Relaxed structures from a DFT study of As on Si's site at the C core of the 90° Shockley partial in SiC (F-43m)

They can include metastable forms and reference structures, such as a clean host or a free molecule. Learned potentials proposed many of the starting structures, and made any amorphous part.

The defect in the dipole's cell (AsC288Si287, charge -1), relaxed in r2SCAN:
576
Lattice="15.0888 -15.1411 0.0158 16.9147 15.1411 -0.0209 0 0 12.3218" pbc="T T T"
C 15.714 -12.928 0.021
Si 17.46 -12.289 0.019
C 12.059 -10.415 0.019
C 17.396 -10.403 0.012
Si 13.838 -9.781 0.017
C 8.446 -7.884 0.021
C 13.823 -7.884 0.011
Si 15.606 -7.257 0.008
Si 10.243 -7.242 0.008
C 15.639 -5.366 0.005
Si 22.664 -4.818 0.009
Si 6.601 -4.697 0.016
Si 12.089 -4.715 0.003
C 22.67 -2.974 0
C 27.819 -2.883 0.026
C 6.527 -2.805 0.011
C 12.192 -2.823 0.001
Si 2.875 -2.197 0.02
Si 14.03 -2.196 0.001
C 2.625 -0.31 0.042
C 14.292 -0.313 0.001
Si 0.817 0.319 0.018
Si 27.523 0.259 0.03
Si 6.056 0.359 0.022
C 16.28 2.211 -0.006
C 27.271 2.17 0.013
Si 23.549 2.753 0.014
Si 29.045 2.822 0.007
Si 12.826 2.904 -0.003
C 18.156 4.73 -0.003
C 23.556 4.68 0.018
C 12.868 4.77 0.002
Si 19.954 5.348 0
Si 25.361 5.325 0.009
Si 14.63 5.385 0
C 9.34 7.245 -0.009
C 19.969 7.249 0.002
C 14.635 7.262 0.004
Si 11.1 7.871 0.014
Si 16.399 7.893 0.001
Si 21.758 7.884 0.007
C 11.07 9.735 0.037
C 16.362 9.778 0.001
C 21.733 9.786 0.001
Si 12.812 10.391 0.012
Si 18.126 10.41 -0.001
C 18.033 12.298 -0.004
Si 14.451 12.929 0
Si 24.397 -2.322 0.086
C 24.375 -0.527 0.138
Si 10.914 0.504 0.138
Si 8.816 0.506 1.168
C 20.034 -10.37 1.532
C 16.489 -7.888 1.548
C 21.777 -7.884 1.534
Si 18.257 -7.257 1.543
Si 23.549 -7.287 1.544
C 12.964 -5.352 1.549
C 18.28 -5.377 1.542
C 23.537 -5.44 1.547
Si 20.054 -4.767 1.54
Si 9.367 -4.662 1.512
Si 14.768 -4.73 1.546
C 20.122 -2.886 1.538
C 14.873 -2.837 1.546
C 9.41 -2.733 1.451
Si 21.895 -2.307 1.542
Si 11.336 -2.151 1.527
Si 16.691 -2.205 1.535
C 22.078 -0.404 1.528
C 16.933 -0.319 1.523
Si 18.767 0.301 1.489
Si 30.183 0.306 1.542
C 3.266 2.227 1.541
C 13.648 2.223 1.537
C 18.966 2.192 1.521
C 8.452 2.32 1.467
Si 20.806 2.788 1.519
Si 4.987 2.902 1.521
Si 15.427 2.853 1.536
Si 10.203 2.951 1.523
C 15.496 4.74 1.538
C 20.852 4.699 1.535
C 26.253 4.661 1.549
C 10.222 4.799 1.535
Si 6.7 5.401 1.507
Si 11.99 5.392 1.54
Si 17.277 5.369 1.536
C 22.67 7.247 1.548
C 11.987 7.254 1.548
C 17.291 7.26 1.54
Si 13.745 7.888 1.543
Si 19.072 7.89 1.54
C 13.709 9.762 1.547
C 19.042 9.786 1.54
Si 15.457 10.407 1.541
Si 20.821 10.429 1.54
C 15.368 12.289 1.537
Si 17.107 12.933 1.535
C 16.905 14.823 1.533
C 13.06 -12.934 1.564
Si 14.817 -12.3 1.563
C 14.743 -10.407 1.556
Si 11.139 -9.806 1.561
Si 16.508 -9.775 1.552
C 11.132 -7.886 1.552
Si 12.931 -7.254 1.552
Si 7.547 -7.235 1.562
C 7.551 -5.299 1.551
Si 25.279 -4.778 1.6
C 3.828 -2.815 1.563
Si 26.952 -2.211 1.588
Si 5.612 -2.146 1.574
C 26.877 -0.412 1.566
C 5.344 -0.259 1.619
C 11.756 -0.298 1.588
Si 3.487 0.341 1.573
Si 13.499 0.331 1.556
C 24.403 2.149 1.618
Si 26.316 2.707 1.567
Si 22.66 5.32 1.559
C 25.226 -2.908 1.659
As 23.983 0.193 1.742
C 9.093 -0.277 2.894
Si 8.601 -2.104 3.024
Si 21.31 0.264 3.037
Si 27.559 0.272 3.046
Si 7.582 2.948 3.016
C 7.584 4.801 3.042
C 15.723 -12.927 3.103
Si 17.469 -12.289 3.101
C 12.066 -10.412 3.1
C 17.4 -10.404 3.092
Si 13.843 -9.779 3.095
Si 19.153 -9.763 3.083
C 8.444 -7.886 3.1
C 13.826 -7.883 3.091
C 19.131 -7.892 3.082
Si 15.608 -7.256 3.087
Si 20.895 -7.278 3.077
Si 10.238 -7.233 3.088
C 15.641 -5.366 3.085
C 20.898 -5.424 3.08
C 10.256 -5.303 3.074
Si 22.666 -4.852 3.083
Si 12.079 -4.704 3.089
Si 17.425 -4.738 3.082
Si 6.653 -4.64 3.097
C 22.664 -3.03 3.08
C 17.522 -2.851 3.079
C 27.849 -2.895 3.112
C 12.161 -2.804 3.096
C 6.648 -2.671 3.097
Si 2.87 -2.199 3.097
Si 14.019 -2.19 3.088
Si 19.31 -2.231 3.075
C 2.637 -0.308 3.098
C 14.291 -0.306 3.108
C 19.523 -0.343 3.066
C 29.404 -0.321 3.109
Si 0.834 0.32 3.089
Si 10.865 0.348 3.09
Si 16.099 0.324 3.079
C 21.662 2.149 3.09
C 11.017 2.239 3.058
C 16.285 2.213 3.072
C 27.287 2.179 3.1
C 5.828 2.35 3.073
Si 18.089 2.839 3.065
Si 29.057 2.828 3.085
Si 12.791 2.86 3.072
C 12.847 4.741 3.078
C 18.16 4.734 3.073
C 23.552 4.673 3.121
Si 25.361 5.322 3.09
Si 9.346 5.404 3.07
Si 14.619 5.37 3.077
Si 19.959 5.354 3.074
C 9.34 7.256 3.076
C 14.628 7.251 3.081
C 19.978 7.261 3.078
Si 11.104 7.869 3.088
Si 16.395 7.887 3.08
Si 21.773 7.902 3.084
C 11.083 9.727 3.106
C 16.36 9.773 3.08
C 21.764 9.826 3.079
Si 12.825 10.383 3.093
Si 18.123 10.408 3.079
C 18.03 12.296 3.075
Si 14.473 12.931 3.082
Si 6.019 0.5 3.221
Si 23.539 2.747 3.176
Si 24.35 -2.352 3.256
C 23.811 -0.589 3.864
Si 8.11 0.511 4.253
C 22.304 -0.514 4.411
Si 14.824 -12.297 4.646
C 14.745 -10.405 4.638
C 20.034 -10.365 4.633
Si 11.156 -9.78 4.637
Si 16.51 -9.774 4.633
C 11.142 -7.871 4.629
C 16.49 -7.887 4.628
C 21.78 -7.882 4.618
Si 18.259 -7.257 4.622
Si 23.549 -7.282 4.632
Si 7.545 -7.234 4.639
Si 12.936 -7.248 4.629
C 12.969 -5.351 4.624
C 18.282 -5.379 4.621
C 23.545 -5.43 4.636
C 7.55 -5.302 4.636
Si 20.056 -4.773 4.618
Si 9.364 -4.664 4.626
Si 14.771 -4.73 4.624
C 20.123 -2.9 4.615
C 3.811 -2.834 4.632
C 14.876 -2.841 4.623
C 9.402 -2.735 4.622
Si 21.895 -2.343 4.601
Si 26.974 -2.264 4.636
Si 16.687 -2.205 4.618
Si 5.577 -2.147 4.634
C 26.781 -0.374 4.588
C 16.921 -0.319 4.618
Si 13.433 0.343 4.644
Si 18.72 0.314 4.6
Si 30.223 0.314 4.627
C 3.261 2.227 4.631
C 13.636 2.225 4.617
C 18.945 2.205 4.61
C 8.443 2.32 4.551
Si 20.774 2.819 4.61
Si 26.364 2.808 4.642
Si 4.983 2.908 4.625
Si 10.197 2.904 4.596
Si 15.423 2.85 4.612
C 15.493 4.738 4.617
C 20.84 4.72 4.62
C 26.286 4.715 4.63
C 10.218 4.769 4.605
Si 22.65 5.337 4.641
Si 6.702 5.4 4.593
Si 11.984 5.38 4.619
Si 17.275 5.366 4.614
C 11.985 7.246 4.626
C 17.289 7.256 4.619
C 22.666 7.256 4.628
Si 13.747 7.877 4.623
Si 19.07 7.885 4.619
C 13.716 9.747 4.627
C 19.038 9.779 4.618
Si 15.463 10.4 4.623
Si 20.815 10.42 4.618
C 15.381 12.284 4.622
Si 17.12 12.932 4.621
C 16.942 14.825 4.625
C 13.065 -12.93 4.652
Si 25.304 -4.82 4.671
C 25.288 -2.974 4.722
Si 11.292 -2.153 4.651
C 5.171 -0.284 4.688
C 11.573 -0.268 4.694
Si 3.427 0.333 4.658
C 24.573 2.134 4.719
Si 25.033 0.256 4.957
C 7.831 -0.285 5.963
Si 21.487 0.26 6.025
Si 19.325 -2.223 6.144
Si 8.32 -2.138 6.097
C 19.611 -0.339 6.091
Si 16.082 0.325 6.149
Si 27.586 0.259 6.122
C 21.687 2.158 6.121
C 5.879 2.254 6.149
Si 18.078 2.844 6.149
Si 7.592 2.934 6.104
C 7.582 4.788 6.127
Si 9.347 5.388 6.144
C 15.725 -12.925 6.189
Si 17.468 -12.285 6.183
C 12.06 -10.412 6.181
C 17.401 -10.397 6.174
Si 13.841 -9.778 6.178
Si 19.152 -9.744 6.165
C 8.443 -7.88 6.181
C 13.824 -7.882 6.172
C 19.138 -7.871 6.163
Si 15.608 -7.255 6.169
Si 20.908 -7.256 6.159
Si 10.241 -7.24 6.169
C 15.64 -5.364 6.166
C 20.926 -5.385 6.16
C 10.27 -5.327 6.154
Si 22.701 -4.79 6.173
Si 6.601 -4.696 6.176
Si 12.087 -4.715 6.164
Si 17.427 -4.736 6.161
C 22.752 -2.907 6.168
C 27.85 -2.912 6.18
C 6.527 -2.805 6.172
C 12.19 -2.822 6.162
C 17.527 -2.847 6.156
Si 2.881 -2.198 6.185
Si 14.026 -2.196 6.162
C 2.639 -0.31 6.213
C 14.285 -0.312 6.162
C 29.386 -0.336 6.161
Si 0.84 0.321 6.194
Si 6.057 0.359 6.184
C 16.275 2.214 6.155
C 27.28 2.16 6.182
C 11.073 2.348 6.152
Si 23.549 2.753 6.204
Si 29.056 2.83 6.172
Si 12.825 2.904 6.157
C 18.153 4.735 6.157
C 23.551 4.682 6.179
C 12.867 4.77 6.161
Si 25.356 5.33 6.168
Si 14.63 5.383 6.16
Si 19.951 5.354 6.16
C 9.342 7.24 6.152
C 14.635 7.259 6.165
C 19.967 7.252 6.162
Si 11.105 7.856 6.172
Si 16.4 7.89 6.162
Si 21.757 7.886 6.166
C 11.083 9.714 6.197
C 16.365 9.774 6.164
C 21.732 9.788 6.16
Si 12.829 10.362 6.167
Si 18.129 10.408 6.162
C 18.039 12.295 6.162
Si 14.477 12.91 6.161
Si 24.528 -2.321 6.306
Si 10.914 0.503 6.299
C 25.071 -0.498 6.756
Si 8.817 0.505 7.329
C 26.594 -0.49 7.512
C 9.409 -2.732 7.613
C 22.144 -0.386 7.601
C 8.452 2.318 7.628
C 13.064 -12.934 7.726
Si 14.823 -12.296 7.725
C 14.743 -10.405 7.717
C 20.035 -10.369 7.694
Si 11.134 -9.805 7.72
Si 16.509 -9.773 7.713
C 11.13 -7.885 7.713
C 16.491 -7.885 7.708
C 21.777 -7.886 7.695
Si 12.929 -7.254 7.712
Si 18.261 -7.253 7.704
Si 23.548 -7.296 7.704
Si 7.546 -7.231 7.723
C 23.541 -5.452 7.708
C 12.963 -5.352 7.71
C 18.287 -5.371 7.7
C 7.55 -5.297 7.712
Si 20.063 -4.756 7.699
Si 9.367 -4.661 7.673
Si 14.767 -4.73 7.706
C 20.138 -2.873 7.687
C 3.83 -2.816 7.726
C 14.871 -2.836 7.706
Si 21.915 -2.276 7.691
Si 26.963 -2.326 7.725
Si 11.335 -2.15 7.689
Si 16.687 -2.205 7.695
Si 5.614 -2.146 7.737
C 16.924 -0.318 7.682
Si 3.495 0.342 7.739
Si 13.497 0.331 7.719
Si 18.749 0.31 7.651
Si 30.186 0.311 7.703
C 3.27 2.227 7.705
C 13.647 2.223 7.699
C 18.957 2.199 7.68
Si 26.276 2.723 7.717
Si 20.795 2.802 7.682
Si 4.989 2.902 7.683
Si 10.203 2.948 7.684
Si 15.425 2.853 7.699
C 15.495 4.74 7.701
C 20.847 4.708 7.696
C 26.246 4.667 7.704
C 10.222 4.795 7.696
Si 22.656 5.329 7.719
Si 6.7 5.4 7.668
Si 11.991 5.386 7.702
Si 17.276 5.369 7.7
C 11.989 7.246 7.712
C 17.291 7.259 7.703
C 22.668 7.253 7.708
Si 13.747 7.88 7.708
Si 19.072 7.889 7.703
C 13.711 9.755 7.715
C 19.043 9.785 7.704
Si 15.461 10.399 7.706
Si 20.822 10.428 7.702
C 15.373 12.282 7.704
Si 17.112 12.93 7.701
C 16.903 14.821 7.7
Si 25.291 -4.839 7.772
C 25.262 -3.002 7.848
C 5.35 -0.259 7.783
C 11.755 -0.298 7.75
C 24.381 2.109 7.788
Si 23.897 0.23 7.969
C 9.093 -0.277 9.056
Si 21.331 0.256 9.143
Si 19.152 -9.764 9.244
C 19.13 -7.892 9.243
Si 15.606 -7.258 9.248
Si 20.894 -7.279 9.237
Si 10.237 -7.231 9.25
C 15.64 -5.367 9.244
C 20.896 -5.423 9.237
C 10.256 -5.302 9.235
Si 22.664 -4.853 9.239
Si 12.079 -4.704 9.25
Si 17.425 -4.737 9.24
C 22.665 -3.032 9.221
C 17.523 -2.85 9.233
Si 19.313 -2.227 9.225
Si 8.601 -2.104 9.186
C 19.533 -0.339 9.203
C 29.288 -0.333 9.198
Si 16.102 0.324 9.244
Si 27.409 0.264 9.169
C 21.658 2.15 9.238
C 11.017 2.239 9.22
C 16.285 2.213 9.236
C 27.252 2.167 9.233
C 5.828 2.349 9.235
Si 18.089 2.838 9.23
Si 29.039 2.817 9.235
Si 7.583 2.946 9.178
Si 12.791 2.859 9.235
C 12.847 4.74 9.242
C 18.161 4.733 9.236
C 7.583 4.799 9.202
Si 25.355 5.327 9.25
Si 9.345 5.4 9.231
Si 14.619 5.369 9.242
Si 19.96 5.353 9.24
C 9.338 7.25 9.237
C 14.627 7.25 9.247
C 19.979 7.261 9.242
Si 16.395 7.886 9.244
Si 21.773 7.903 9.246
C 16.359 9.772 9.246
C 21.764 9.826 9.241
Si 18.123 10.406 9.243
C 18.029 12.294 9.239
Si 14.457 12.92 9.237
C 15.723 -12.927 9.263
Si 17.47 -12.289 9.263
C 12.054 -10.421 9.257
C 17.399 -10.404 9.253
Si 13.836 -9.784 9.255
C 8.443 -7.883 9.26
C 13.823 -7.887 9.251
Si 6.653 -4.64 9.259
C 27.835 -2.892 9.28
C 12.161 -2.804 9.258
C 6.649 -2.672 9.259
Si 2.869 -2.2 9.26
Si 14.02 -2.19 9.25
C 2.635 -0.309 9.26
C 14.293 -0.306 9.271
Si 0.832 0.321 9.25
Si 10.865 0.348 9.253
Si 23.535 2.762 9.316
C 23.546 4.686 9.276
Si 11.106 7.853 9.257
C 11.085 9.702 9.282
Si 12.819 10.371 9.261
Si 24.346 -2.346 9.379
Si 6.021 0.499 9.384
C 23.83 -0.513 9.744
Si 8.111 0.51 10.416
C 22.29 -0.528 10.501
Si 21.887 -2.351 10.744
C 8.443 2.32 10.713
C 13.045 -12.935 10.796
Si 14.811 -12.303 10.801
C 14.738 -10.41 10.797
C 20.032 -10.368 10.793
Si 11.153 -9.783 10.799
Si 16.504 -9.778 10.793
C 11.141 -7.872 10.789
C 16.486 -7.891 10.788
C 21.775 -7.887 10.778
Si 18.255 -7.261 10.783
Si 23.544 -7.287 10.791
Si 7.546 -7.235 10.802
Si 12.935 -7.249 10.79
C 12.969 -5.352 10.785
C 18.276 -5.382 10.78
C 23.532 -5.438 10.794
C 7.55 -5.303 10.798
Si 20.049 -4.776 10.776
Si 25.286 -4.815 10.83
Si 9.364 -4.664 10.788
Si 14.772 -4.73 10.784
C 20.114 -2.903 10.763
C 3.811 -2.835 10.793
C 14.88 -2.841 10.783
C 9.402 -2.735 10.783
Si 11.293 -2.153 10.813
Si 16.693 -2.206 10.777
Si 26.927 -2.247 10.816
Si 5.577 -2.147 10.796
C 26.719 -0.358 10.75
C 5.17 -0.285 10.85
C 16.937 -0.32 10.778
Si 3.425 0.332 10.818
Si 13.435 0.342 10.807
Si 18.747 0.307 10.76
Si 30.154 0.309 10.76
C 3.26 2.226 10.792
C 13.637 2.224 10.78
C 18.952 2.199 10.772
C 24.56 2.16 10.847
Si 15.425 2.849 10.775
Si 20.783 2.804 10.771
Si 26.347 2.807 10.801
Si 4.982 2.906 10.786
Si 10.197 2.905 10.759
C 15.494 4.737 10.78
C 20.844 4.711 10.783
C 26.284 4.715 10.786
C 10.218 4.769 10.767
Si 22.651 5.338 10.801
Si 6.7 5.396 10.753
Si 11.984 5.379 10.784
Si 17.276 5.365 10.778
C 11.985 7.244 10.796
C 17.29 7.255 10.782
C 22.666 7.257 10.79
Si 13.744 7.881 10.79
Si 19.071 7.884 10.782
C 13.709 9.755 10.796
C 19.038 9.778 10.78
Si 15.456 10.405 10.785
Si 20.816 10.419 10.78
C 15.365 12.291 10.78
Si 17.106 12.933 10.777
C 16.9 14.825 10.76
C 25.243 -2.97 10.867
C 11.574 -0.268 10.856
Si 24.927 0.268 10.979
C 7.83 -0.285 12.125
Si 21.571 0.226 12.181
Si 19.146 -9.75 12.326
C 19.129 -7.882 12.324
Si 20.895 -7.27 12.319
C 20.899 -5.41 12.321
C 10.271 -5.328 12.315
Si 17.426 -4.738 12.322
C 17.529 -2.849 12.317
Si 19.33 -2.226 12.304
Si 8.32 -2.139 12.258
C 19.638 -0.349 12.256
C 29.367 -0.325 12.304
Si 16.093 0.322 12.309
C 21.708 2.139 12.283
C 5.879 2.254 12.31
C 11.074 2.349 12.314
Si 18.085 2.838 12.311
Si 7.591 2.934 12.265
C 7.582 4.789 12.288
Si 9.346 5.391 12.306
